When a cluster of 4 In atoms on the bare TiN(100) surface (minimum-energy configuration found, non-reacted with the surface) is calculated with r2SCAN+rVV10 (remark: this method missed its lab check), the binding energy per atom relative to isolated adatoms (positive = bound) is 0.63 eV, the single-atom removal energy, referenced to an isolated adatom on the surface is 1.06 eV, the average binding energy per atom of the supported cluster, free-atom reference (positive = bound) is 2.55 eV and the fragmentation energy into adsorbed clusters of 2 and 2 atoms is 0.85 eV. We ran DFT (PBEsol) on Rh_6/SiO<sub>2</sub>(101) (α-cristobalite, 2.4 OSiMe3 nm⁻², 2.4 OH nm⁻²) (minimum-energy configuration found, non-reacted with the surface) (remark: the same calculation in r2SCAN+rVV10 missed its lab check; an atom lies within the surface; may include a change of the surface itself; includes the cost of raising sunken adatoms to the surface; rests on an intact structure that is metastable against reacting with the surface) and found that its binding energy per atom relative to isolated adatoms (positive = bound) is 1.45 eV and its single-atom removal energy, referenced to an isolated adatom on the surface is 1.98 eV. We ran r2SCAN+rVV10 on a 6-atom Mo cluster on the bare, p(2×2)-reconstructed Si(100) surface with buckled dimers (minimum-energy configuration found, non-reacted with the surface) (remark: this method missed its lab check; may include a change of the surface itself; an atom lies within the surface; rests on an intact structure that is metastable against reacting with the surface) and found that its binding energy per atom relative to isolated adatoms (positive = bound) is 0.63 eV, its energy per atom relative to the bulk metal is 1.26 eV, its average binding energy per atom of the supported cluster, free-atom reference (positive = bound) is 4.73 eV, its fragmentation energy into adsorbed clusters of 4 and 2 atoms is 0.33 eV and its fragmentation energy into adsorbed clusters of 3 and 3 atoms is 1.29 eV.